| Formula | Symmetry | Theory | Energy of the nonpolar reference structure relative to the polar phase [meV per atom] |
|---|---|---|---|
| Sr2MgBiSb | Cmc2_1 | r2SCAN+rVV10 | 53.5 |
| Ag2MgGeS4 | Pmn2_1 | r²SCAN | 172 |
| auric oxide (Au2O3) | Fdd2 | r²SCAN | 60.1 |
| W2MoS6 | P3m1 | r2SCAN+rVV10 | 91.0 |
| La2BiO5 | C2 | r²SCAN | 56.4 |
| WMo2Te4Se2 | P3m1 | r2SCAN+rVV10 | 70.1 |
| La2O2(O2) | Amm2 | r²SCAN | 184 |
| SrWN3 | P1 | r²SCAN | 117 |
| LaMoN3 | R3c | r²SCAN | 77.8 |
| Ge2O3(SO4) | Pmn2_1 | r2SCAN+rVV10 | 664 |
| Ba2GaAlTe5 | Cmc2_1 | r2SCAN+rVV10 | 108 |
| CdZn4Te5 | P3m1 | r2SCAN+rVV10 | 145 |
| BaRuO3 | P3m1 | r²SCAN | 219 |
| 6H-silicon carbide | P6_3mc | r²SCAN | 483 |
| LaAsS3 | Pna2_1 | r²SCAN | 65.7 |
| PrSiP3 | Pna2_1 | r²SCAN | 130 |
| TiVMo2O6 | R3 | r2SCAN+U | 250 |
| 3R-WSe2 | R3m | r2SCAN+rVV10 | 272 |
| LaCuO3 | Ama2 | r²SCAN | 439 |
| IrGeP | Pmn2_1 | r²SCAN | 643 |
| RuAsSe | P21 | r²SCAN | 414 |
| Ba2InSbSe5 | Cmc2_1 | r2SCAN+rVV10 | 101 |
| GeAsP | C2 | r2SCAN+rVV10 | 421 |
| ordered Hg0.5Cd0.5Se | Pmn2_1 | r2SCAN+rVV10 | 101 |
| AuScAs2O7 | C2 | r²SCAN | 513 |
| copper thiophosphate (Cu3PS4) | Pmn2_1 | r²SCAN | 281 |